Simulation summary

crystal  space group  case  experiment  theory  remark  calculated energy gap [eV]
Hf4Zr3N7  R-3m  -  -  rev-vdW-DF2  -  0.00
CsKGe2Cl6  P4/mmm  -  -  r2SCAN  -  0.73
wurtzite AlN  P63mc  -  band gap = 6.2 eV (2H, direct)  PBE0@PBE  -  6.18
Bi<sub>3</sub>SbPO<sub>4</sub>Cl  Cm, #8  +2.4% (001) biaxial strain  -  PBE+D3  -  1.13
WN2  P63/mmc  +1.2% uniaxial strain along [0001]  -  PBE0@PBE  -  2.45
GaS  P-6m2, #187  -  GaS (β): band gap = 2.5 eV (indirect)  PBE+D3(BJ)  -  1.54
In2AlGaTe6  P1  -  -  GW (G0W0 from PBE)  -  1.30
cubic SrHfO<sub>3</sub>  -  under 8 GPa  SrHfO3 (cubic perovskite, Pm-3m) at ambient pressure: band gap = 6.1 eV  HSE06@PBE  -  5.60
GeAs<sub>2</sub>S<sub>2</sub>Te<sub>2</sub>  Cm, #8  under 4 GPa  -  rev-vdW-DF2  -  0.00
α-Ca<sub>2</sub>SiO<sub>4</sub>  P-3m1, #164  -  -  HSE06@PBE  -  6.02
GaInO<sub>3</sub>  R3c, #161  using the ScInO<sub>3</sub> cell parameters  unstrained GaInO3 (β-Ga2O3 type, C2/m): band gap = 3.3 eV (approximate)  PBE  -  1.08
wurtzite CdSe  P63mc  -  band gap = 1.7 eV (bulk)  GW (G0W0 from PBE)  -  1.15
KLaHfTiO6  F-43m  -  -  PBEsol  -  2.36
HfTiO<sub>4</sub>  I-4m2, #119  +1.5% (110) biaxial strain  HfTiO4 (orthorhombic, Pbcn): optical gap = 3.42 eV (film, as deposited, indirect allowed transition, XPS Hf:Ti 0.48:0.52, optical absorption)  PBE  -  2.24
high quartz (SiO<sub>2</sub>)  -  -  SiO2 (quartz, P3121): band gap = 9.0 eV (approximate)  HSE06@PBE  -  7.45
CoNiGeSi  Pm, #6  uniaxially strained by +2% along [001]  -  PBEsol  -  0.00
PtP<sub>2</sub>SnSe<sub>6</sub>  C2, #5  uniaxially strained by +1% along [001], zero transverse strain  -  PBE  -  0.60
hexagonal BN  -  uniaxially strained by +1% along [0001]  unstrained BN (h-BN, P63/mmc): band gap = 6.1 eV  rev-vdW-DF2  -  3.54
B1 AgBr  -  -  band gap = 2.68 eV  GW (G0W0 from PBE)  -  1.82
CrTiCN  Pm, #6  -  -  LAK  -  0.00
In<sub>2</sub>NP  Cm, #8  -  -  HSE06  doubtful: the step to a band edge, which was taken from another method's bands, may not hold here  0.00
K<sub>2</sub>SeBr<sub>6</sub>  Fm-3m, #225  -  -  PBEsol  -  1.49
LaAlO<sub>3</sub>  I4/mcm, #140  -  LaAlO3 (perovskite, R-3c): band gap = 5.6 eV  vdW-DF-cx  -  3.47
SnGeO4  P-421m  -  -  r2SCAN  -  1.85
ScAlB2N4  P1  P1 order with 56% unlike pairs  -  HSEsol  doubtful: the cells may differ in a second way, such as a distortion that only some of them made, so their differences needn't come from the stated change  3.25
GaAl<sub>3</sub>B<sub>2</sub>As<sub>6</sub>  Cm, #8  -1% (001) biaxial strain  -  LDA  -  0.32
Sc2O3  R-3c  -  Sc2O3 (Ia-3): band gap = 5.7 eV  GW (G0W0 from PBEsol)  -  6.44
delta-Ni<sub>5</sub>Ga<sub>3</sub>  -  uniaxially strained by -2% along [001]  -  PBEsol  -  0.00
Ge<sub>3</sub>SiO<sub>8</sub>  Cmmm, #65  +1% (100) biaxial strain  -  r2SCAN  -  2.84
Ni<sub>3</sub>In<sub>3</sub>Sb<sub>2</sub>  Pmm2, #25  using the Ag<sub>3</sub>In<sub>3</sub>Sb<sub>2</sub> cell parameters  -  TPSS  -  0.00
HfZr<sub>3</sub>O<sub>8</sub>  P-4m2, #115  (001)-plane biaxial strain: -4.5%, cell clamped out of plane  -  HSE06@PBE  -  6.29
Rb<sub>2</sub>ScAgBr<sub>6</sub>  Fm-3m, #225  -  -  PBE  -  2.76